| Crystal | Case | Method | Remark | Nearest-neighbour N–Mg distance, charge state -3 [angstrom] |
|---|---|---|---|---|
| periclase (MgO) | nitrogen interstitial defect | r2SCAN meta-GGA | the guest may have taken a host atom's site | 1.96 |